Calculated properties

| Crystal | Case | Method | Remark | Result |
|---|---|---|---|---|
| O(2×1)/Mo(110) with threefold-hollow adsorption at θ_O = 0.5 | O atom (in C9H21O3Ti; bonded to C and Ti; one of 2 alike) of reacted Ti(OiPr)4 (split into C9H21O3Ti (on Mo and O) and C3H7O (on Mo)), coverage = 0.55/nm2 | PBEsol ΔSCF on r2SCAN+rVV10 geometries | not checked against measurements; other products may be lower | core-level O 1s binding-energy shift (relative to O bonded to C and Ti in gaseous Ti(OiPr)4, after adding the adsorbate-free surface's work function) -0.24 eV |
| amorphous ZrO2/amorphous Al2O3 heterostructure | O atom (bonded to 3 Zr at 2.07 to 2.24 Å; 2.3 Å from the defect's centre; 4.7 Å into the amorphous ZrO2 from the other interface) at an O vacancy (charge +2; 5.5 Å into the amorphous ZrO2 from the interface) in a stack | PBEsol ΔSCF on HSE06 geometries | atoms' shifts narrowly missed their lab check; one small model of the interface; includes a wider rearrangement of the stack | ΔEB(O 1s) relative to the same atom in the defect-free system 0.52 eV; initial-state term of ΔEB(O 1s) relative to the same atom in the defect-free model 0.53 eV; final-state contribution to the O 1s core-level shift relative to the same atom without the defect -0.01 eV |
| non-crystalline In2O3 | O atom (neighbours In at 2.07 Å (which has 5 O), In at 2.12 Å (6 O), In at 2.15 Å (6 O); 2.21 Å from the defect) at an O vacancy (charge +2; the missing O was bonded to 3 In; nearest metals In at 2.0 Å, In at 2.1 Å, In at 2.2 Å, In at 3.4 Å and In at 3.6 Å) | r2SCAN ΔSCF | not checked against measurements; a learned potential made the glass; without the cell's charged background, about 0.2 eV higher per unit of positive charge | O 1s BE shift vs. mean O BE of the defect-free film 0.32 eV |
| amorphous indium gallium zinc oxide with an atomic ratio of In:Ga:Zn = 1:4:1 | O atom (of a hydroxyl; neighbours Ga at 1.85 Å (which has 4 O), Ga at 2.10 Å (5 O), In at 2.37 Å (5 O); H at 1.014 Å; 1.01 Å from the defect) at interstitial H (charge -1; as a hydroxyl; nearest metals Ga at 2.2 Å, Ga at 2.7 Å, Ga at 2.7 Å, Ga at 2.8 Å and In at 3.0 Å) | HSE06 ΔSCF on r2SCAN geometries | a learned potential made the glass; metals trap two of the electrons, and in HSE06 such forms are almost never as stable as charge +1; includes a lasting rearrangement of the glass; without the cell's charged background, about 0.2 eV higher per unit of positive charge | O 1s BE shift vs. mean O BE of the defect-free film 0.50 eV |
| amorphous In-Ga-Zn oxide (In:Ga:Zn = 2:1:3) | O atom (neighbours In at 2.08 Å (which has 5 O), In at 2.09 Å (4 O), In at 2.18 Å (6 O); 2.61 Å from the defect) at an O vacancy (charge 0; the missing O was bonded to 3 In and 1 Zn; nearest metals In at 1.7 Å, Zn at 1.9 Å, In at 2.5 Å, In at 2.6 Å and In at 3.2 Å) | r2SCAN ΔSCF | not checked against measurements; a learned potential made the glass; includes a lasting rearrangement of the glass | O 1s BE shift vs. mean O BE of the defect-free film -1.12 eV |
| amorphous HfO2/amorphous InGa3Zn2O8 heterostructure | O atom (bonded to 3 Hf at 2.02 to 2.29 Å; 2.1 Å from the defect's centre; 5.6 Å into the amorphous HfO2 from the other interface) at an O vacancy (charge +2; 5.8 Å into the amorphous HfO2 from the interface) in a stack | PBEsol ΔSCF on HSE06 geometries | atoms' shifts narrowly missed their lab check; one small model of the interface | ΔBE(O 1s) vs. the interior mean of defect-free amorphous HfO2 0.41 eV; initial-state term of the O 1s XPS chemical shift, measured from the mean peak position within the amorphous HfO2 layer of the model without the defect 0.46 eV; O 1s CLS, screening part (ref. mean line inside defect-free a-HfO2) -0.05 eV |
| Ru(0001)/a-SiO2/Ru(0001) stack with 1.1 extra O atoms per nm² | O atom (bonded to 1 Si at 1.62 Å and 1 Ru at 1.98 Å with an angle of 117°; 3.2 Å from the defect's centre; 1.9 Å into the amorphous SiO2 from the electrode's outer plane) at Si on Ru's site (in the electrode's outer plane) in a stack | LAK ΔSCF on r2SCAN geometries | atoms' shifts narrowly missed their lab check; one small model of the interface | ΔEB(O 1s) relative to the same atom in the defect-free system -0.95 eV |
| relaxed Si0.25Ge0.75(001) capped with SiO2 | O atom (bonded to 2 Si at 1.61 to 1.65 Å with an angle of 135°; 3.4 Å from the defect's centre; 1.4 Å into the amorphous SiO2 from the interface) at a Ge dangling bond (backed by two Si and one Ge) (charge -1; 0.7 Å into the Si0.25Ge0.75 from the interface) in a stack | HSE06 ΔSCF | atoms' shifts narrowly missed their lab check; one small model of the interface; the alloy is an ordered stand-in | ΔBE(O 1s) vs. the interior mean of defect-free amorphous SiO2 -1.38 eV |
| amorphous Al2O3/amorphous InGaZnO4 heterostructure | O atom (bonded to 3 Ga at 1.87 to 1.95 Å; 3.5 Å from the defect's centre; 3.9 Å into the amorphous InGaZnO4 from the interface) at N on O's site with added H (charge 0; 0.7 Å into the amorphous InGaZnO4 from the interface) in a stack | r2SCAN ΔSCF on HSE06 geometries | atoms' shifts narrowly missed their lab check; one small model of the interface; includes a wider rearrangement of the stack | ΔEB(O 1s) relative to the same atom in the defect-free system -0.02 eV |
| (100)-oriented orthorhombic Hf0.5Zr0.5O2 on amorphous SiO2 | O atom (bonded to 1 Zr at 2.05 Å, 2 Hf at 2.08 to 2.20 Å and 1 La at 2.73 Å; bonded to the added La; 2.8 Å into the orthorhombic Hf0.5Zr0.5O2 from the interface) at an O vacancy with 2 La in place of Zr and Hf beside it (charge 0; 0.8 Å into the orthorhombic Hf0.5Zr0.5O2 from the interface) in a stack | HSE06 ΔSCF | atoms' shifts narrowly missed their lab check; one small model of the interface; the alloy is an ordered stand-in | ΔEB(O 1s) relative to the same atom in the defect-free system -0.51 eV |
| TiN(001)/amorphous SiO2/TiN(001) with an excess of 1.7 O atoms nm⁻² | added O atom (bonded to 5 Ti at 2.12 to 2.29 Å; in the electrode's outer plane) at O on N's site (in the electrode's outer plane) in a stack | LAK ΔSCF on r2SCAN geometries | atoms' shifts narrowly missed their lab check; one small model of the interface; the shift's zero is unsure by a few tenths of an eV | O 1s CLS vs. the mean BE 3–5.5 Å from the metal in defect-free a-SiO2 -2.12 eV |
| 0.25 ML O(fcc)/Ir(111)-(2×2) | O atom (bonded to C, and to Ir of the surface) of intact adsorbed Co(CO)3(NO), coverage = 0.98/nm2 | PBEsol ΔSCF on r2SCAN+rVV10 geometries | not checked against measurements; partly dissociated, with a bond stretched by over 18%; at best metastable, as a reacted form is lower | O 1s binding energy shift relative to O bonded to C in gas-phase Co(CO)3(NO) (work function of the adsorbate-free surface added) -3.52 eV |